Calculated properties

PET-MAD-S 1.6 (machine-learned potential) predicts that Ge₄Sb₂BrI (space group Cm) has a minimum optical phonon frequency ω_min at the Γ point (imaginary modes negative) of 44.17 cm-1. GFN1-xTB (tight binding) predicts that GeSi2 (space group P-3m1) (-1.2% uniaxial strain along [1-100]) has a minimum optical phonon frequency ω_min at the Γ point (imaginary modes negative) of 59.87 cm-1. SevenNet-0 (machine-learned potential) predicts that CsLaCl4 (space group R-3m) (at 4.5 GPa) has a minimum optical phonon frequency ω_min at the Γ point (imaginary modes negative) of 49.29 cm-1. GGA-PBEsol gives rock-salt SrO (-2% uniaxial strain along [001]) a minimum optical phonon frequency ω_min at the Γ point (imaginary modes negative) of 190.2 cm-1 and a direction-averaged optical dielectric constant of 3.891. As measured, unstrained SrO (Fm-3m) has an electronic permittivity of 3.3 (square of refractive index). PET-OMAD-S (machine-learned potential) predicts that L12 Pd₃Au (-2% biaxial strain in the (110) plane) has a minimum optical phonon frequency ω_min at the Γ point (imaginary modes negative) of 127.6 cm-1. PBE+D3(BJ) gives P-Cu₂WS₄ (-3% biaxial strain in the (001) plane) a minimum optical phonon frequency ω_min at the Γ point (imaginary modes negative) of 87.74 cm-1 and a direction-averaged optical dielectric constant of 6.700. PET-OMAD-S (machine-learned potential) gives Hf₂NbCN₂ (space group Imm2) a minimum optical phonon frequency ω_min at the Γ point (imaginary modes negative) of 127.0 cm-1. GGA-PBE gives a two-dimensional (2D) nanosheet of C (+1.2% biaxial strain in its plane) a minimum optical phonon frequency ω_min at the Γ point (imaginary modes negative) of 875.5 cm-1.